Calculations on LaAsTe (P4/nmm) with r2SCAN yield a lowest optical phonon at the zone centre (negative if imaginary) of -147.2 cm⁻¹.